Calculated properties

DD-RSH-CAM predicts that Cl on O's site in cubic Sc2O3 (space group Ia-3) (remark: the host's gap may be too wide; this method missed its lab check) has a (+/0) defect level above the top of the valence band of 6.03 eV, a donor ionization energy (+/0) of 1.25 eV, an acceptor ionization energy (0/-) of 6.32 eV and a (0/-) defect level below the bottom of the conduction band of 0.95 eV.
DD-r²SCAN predicts that Ga on N's site in wurtzite GaN (space group P63mc) (net spin 0 μB at charge +4 and 1 μB at charge +3) (remark: one charge is never the lowest (negative U)) has a (4+/3+) defect level above the top of the valence band of 1.16 eV and a (4+/3+) defect level below the bottom of the conduction band of 2.53 eV.
HISS predicts that a substitutional Ni impurity at the In site in bixbyite In2O3 (space group Ia-3) (on the In site with 6 O neighbours at a mean 2.18 Å, net spin 0 μB at charge +1 and 1 μB at charge 0) (remark: this method missed its lab check) has a (+/0) defect level above the top of the valence band of 1.13 eV and a donor ionization energy (+/0) of 2.41 eV.
DD-r²SCAN gives P on O's site in monoclinic HfO2 (space group P21/c) (on the O site with 3 Hf neighbours at a mean 2.08 Å, net spin 1 μB at charge 0 and 0 μB at charge -1) (remark: one charge is never the lowest (negative U)) an acceptor ionization energy (0/-) of 3.75 eV and a (0/-) defect level below the bottom of the conduction band of 2.83 eV.